First-principles data

Calculations on the beryllium–arsenic complex ($\mathrm{Be_{B}}$–$\mathrm{As_{B}}$) in cubic boron arsenide (charge -1, atom: Be with 4 As at 2.12 to 2.14 Å, part of the defect) with PBEsol ΔSCF on r²SCAN geometries (remark: such values missed their lab check, which had only other elements; one k-point can split like atoms by about 0.3 eV) yield a core-level Be 1s binding-energy shift (relative to Be on B's site at charge -1) of 0.22 eV.
Calculations on the phosphorus–beryllium complex ($\mathrm{P_{N}}$–$\mathrm{Be_{Ga}}$) in hexagonal gallium nitride (charge +1, atom: Be with 3 N at 1.68 to 1.73 Å and 1 P at 2.14 Å, part of the defect) with r²SCAN ΔSCF (remark: such values missed their lab check, which had only other elements) yield a core-level Be 1s binding-energy shift (relative to Be on Ga's site at charge -1) of 0.68 eV.
With PBEsol ΔSCF on r²SCAN geometries, we obtain for the hydrogen–beryllium complex ($\mathrm{H_{i}}$–$\mathrm{Be_{Al}}$) in zinc-blende aluminum arsenide (charge 0, atom: Be with 3 As at 2.23 Å, part of the defect) (remark: such values missed their lab check, which had only other elements; one k-point can split like atoms by about 0.3 eV) a core-level Be 1s binding-energy shift (relative to Be on Al's site at charge -1) of 0.72 eV.